Calculated properties

Within PBEsol, W2VC2Si (space group Cm) is found to have a ΔE_f of 0.03 eV atom⁻¹.

Ac₄N₂Se₂O (space group No. 8) was studied in HSE06, where its calculated band gap E_g equals 2.30 eV.

Within HSE06, CsRbCd₂P₂ (space group No. 99) ((001) biaxial strain, ε_∥ = +1.6%, ε_⊥ = 0) is found to have a mean nearest-neighbour (NN) spacing of 3.018 Å, a shortest P–neighbor distance in the first coordination shell of 2.744 Å and a longest P–neighbour distance in the first coordination sphere of 2.760 Å.

W₂Re₂S₇Se (space group No. 156) was studied in r2SCAN+D3(BJ) (remark: without LO-TO splitting), where its highest optical phonon frequency at Γ equals 435 1/cm.